Computed values

At the BEEF-vdW level, trigonal Cu2 Sr1 Te2 [P-3m1] shows a formation energy per atom of -0.7 eV atom⁻¹. At the r2SCAN+SOC level, rhombohedral Al3 As5 B1 Ga1 [R3m] shows a calculated band gap of 0.4 eV. At the DFT-PBEsol level, tetragonal Ag1 Au1 C2 Ir2 Lu4 [I4/mmm] (remark: without LO-TO splitting) shows a highest phonon wavenumber at q = 0 (without LO–TO splitting) of 1006 cm⁻¹. At the optB86b-vdW level, monoclinic ordered Hf0.25Zr0.75O2 [P2/m] (remark: doubtful) shows an effective mass of electrons of 0.85 m0. At the LAK level, trigonal As4 Cu2 Mg2 Sr3 [P-3m1] shows a calculated lowest direct bandgap of 1.176 eV. At the SOGGA level, trigonal As1 Ba1 Co1 O6 [P312] (on the lattice of BaRhAsO6) shows a largest single-site spin moment (m_max) of 1.228 μB. At the DFT (LDA) level, monoclinic ordered AuGaSe1.5Te0.5 [C2] (remark: doubtful: it includes the strain energy of another functional's geometry) shows a formation energy per atom of -0.2 eV atom⁻¹. According to MS0, tetragonal Ag1 Ca2 Cd1 [P4/mmm] has a density of electronic states g(E) within roughly 0.2 eV on either side of the Fermi level of 0.731 states/eV per atom. According to DFT (LDA), Zr6ScGa2O3 [C2/m] has a density of electronic states g(E) within roughly 0.4 eV on either side of the Fermi level of 0.731 states/eV per atom. At the DFT-PBEsol level, CaLaPd2As2 [P-3m1] (remark: without LO-TO splitting) shows a highest phonon wavenumber at q = 0 (without LO–TO splitting) of 229 cm⁻¹. According to DFT-PBEsol, AlSn3C3N [Pm] has a lowest optical phonon frequency at Γ (imaginary shown as negative) of 96.94 cm⁻¹. At the DFT (LDA) level, hexagonal CoB (cobalt monoboride) [P6_3/mmc] (on the lattice of PtB) shows a density of electronic states g(E) within roughly 0.2 eV on either side of the Fermi level of 0.623 states/eV per atom, an avg. Fermi velocity vF of 1.620 10⁵ m/s and a largest single-site spin moment (m_max) of 0.000 μB. At the r2SCAN+rVV10 level, rhombohedral Co3 Cu1 Ni1 Ta1 [R3m] shows a volume of 12 Å3/atom. According to r2SCAN+SOC, tetragonal B2 N1 Pt2 Sr1 [I4/mmm] (at 5 GPa) has a density of electronic states g(E) within roughly 0.2 eV on either side of the Fermi level of 0.231 states/eV per atom. At the DFT-HSE06 level, triclinic ordered Al0.5In0.5GaS2Se [P1] (+2.4% uniaxial strain along [010]) (remark: without LO-TO splitting) shows a highest phonon wavenumber at q = 0 (without LO–TO splitting) of 434 cm⁻¹. At the MACE-MPA-0 (machine-learned potential) level, PbPtO4 [P2/m] shows a formation energy per atom of -0.8 eV atom⁻¹.